DD-r2SCANH with spin-orbit coupling gives Ge2C [P42/ncm] a DD-r²SCANH Eg(min. direct) − Eg(fundamental) of 0.00 eV. DD-r2SCANH with spin-orbit coupling gives triclinic HgSeO2F [P-1] a DD-r²SCANH Eg(min. direct) − Eg(fundamental) of 0.06 eV. DD-r2SCANH with spin-orbit coupling gives trigonal AgScS2 [P3m1] a DD-r²SCANH Eg(min. direct) − Eg(fundamental) of 0.53 eV. DD-r2SCANH with spin-orbit coupling gives NaMg2InS4 [Cmmm] a DD-r²SCANH Eg(min. direct) − Eg(fundamental) of 0.18 eV. DD-r2SCANH with spin-orbit coupling predicts that monoclinic ordered Na0.5Li1.5ZnCl4 [P2_1/m] has a DD-r²SCANH Eg(min. direct) − Eg(fundamental) of 0.00 eV. DD-r2SCANH with spin-orbit coupling gives rhombohedral BiAlO3 [R3c] a DD-r²SCANH Eg(min. direct) − Eg(fundamental) of 0.02 eV. DD-r2SCANH with spin-orbit coupling gives monoclinic CsC2O2 [C2/m] a DD-r²SCANH Eg(min. direct) − Eg(fundamental) of 0.00 eV. DD-r2SCANH with spin-orbit coupling gives orthorhombic ordered Rb0.5Na0.5NbO3 [Amm2] a DD-r²SCANH Eg(min. direct) − Eg(fundamental) of 0.45 eV. DD-r2SCANH with spin-orbit coupling gives trigonal SrMg2N2 [P-3m1] a DD-r²SCANH Eg(min. direct) − Eg(fundamental) of 0.00 eV. DD-r2SCANH with spin-orbit coupling predicts that rhombohedral CsTa(BO3)2 [R-3m] has a DD-r²SCANH Eg(min. direct) − Eg(fundamental) of 0.01 eV. DD-r2SCANH with spin-orbit coupling gives rhombohedral BaHPO3 [R3m] a DD-r²SCANH Eg(min. direct) − Eg(fundamental) of 0.76 eV. DD-r2SCANH with spin-orbit coupling gives CsBr3 [R-3m] a DD-r²SCANH Eg(min. direct) − Eg(fundamental) of 0.20 eV. DD-r2SCANH with spin-orbit coupling predicts that monoclinic PtHf2N2I4 [C2/m] has a DD-r²SCANH Eg(min. direct) − Eg(fundamental) of 0.04 eV. DD-r2SCANH with spin-orbit coupling gives trigonal Mg2GaTe2I3 [P3m1] a DD-r²SCANH Eg(min. direct) − Eg(fundamental) of 0.00 eV. DD-r2SCANH with spin-orbit coupling gives tetragonal PbC4O4 [P4/mmm] a DD-r²SCANH Eg(min. direct) − Eg(fundamental) of 0.04 eV. DD-r2SCANH with spin-orbit coupling gives monoclinic Bi2Ti4O11 [C2/c] a DD-r²SCANH Eg(min. direct) − Eg(fundamental) of 0.33 eV. DD-r2SCANH predicts that Na4O(O2) [P2/m] has a DD-r²SCANH Eg(min. direct) − Eg(fundamental) of 0.02 eV. DD-r2SCANH with spin-orbit coupling gives cubic Cs2LiYBr6 [Fm-3m] a DD-r²SCANH Eg(min. direct) − Eg(fundamental) of 0.00 eV. DD-r2SCANH with spin-orbit coupling predicts that KTlO [C2/m] has a DD-r²SCANH Eg(min. direct) − Eg(fundamental) of 0.66 eV. DD-r2SCANH with spin-orbit coupling gives rhombohedral Ba2BiPaO6 [R-3] a DD-r²SCANH Eg(min. direct) − Eg(fundamental) of 0.19 eV. DD-r2SCANH with spin-orbit coupling predicts that RbBSe2 [C2/c] has a DD-r²SCANH Eg(min. direct) − Eg(fundamental) of 0.25 eV. DD-r2SCANH with spin-orbit coupling predicts that monoclinic La2AgSeBr5 [Pm] has a DD-r²SCANH Eg(min. direct) − Eg(fundamental) of 0.00 eV. DD-r2SCANH predicts that V2O5 [Cmcm] has a DD-r²SCANH Eg(min. direct) − Eg(fundamental) of 0.30 eV. DD-r2SCANH with spin-orbit coupling gives rhombohedral K2Al2As2O7 [R-3m] a DD-r²SCANH Eg(min. direct) − Eg(fundamental) of 0.06 eV. DD-r2SCANH with spin-orbit coupling gives RbBaScH6 [P-6] a DD-r²SCANH Eg(min. direct) − Eg(fundamental) of 0.36 eV. DD-r2SCANH with spin-orbit coupling predicts that hexagonal Y2ZnGa2O7 [P6_3mc] has a DD-r²SCANH Eg(min. direct) − Eg(fundamental) of 0.21 eV. DD-r2SCANH with spin-orbit coupling predicts that tetragonal AgAuF4 [P4/mbm] has a DD-r²SCANH Eg(min. direct) − Eg(fundamental) of 0.14 eV. DD-r2SCANH with spin-orbit coupling gives trigonal Sc2WO6 [P321] a DD-r²SCANH Eg(min. direct) − Eg(fundamental) of 0.11 eV. DD-r2SCANH with spin-orbit coupling predicts that orthorhombic CsH2PO4 [Fdd2] has a DD-r²SCANH Eg(min. direct) − Eg(fundamental) of 0.00 eV. DD-r2SCANH with spin-orbit coupling gives YAl2AsSe6 [P1] a DD-r²SCANH Eg(min. direct) − Eg(fundamental) of 0.30 eV. DD-r2SCANH with spin-orbit coupling predicts that tetragonal LiScMg2Sn2 [P-4m2] has a DD-r²SCANH Eg(min. direct) − Eg(fundamental) of 0.27 eV. DD-r2SCANH with spin-orbit coupling predicts that tetragonal CaMoTeO6 [P-42_1m] has a DD-r²SCANH Eg(min. direct) − Eg(fundamental) of 0.03 eV.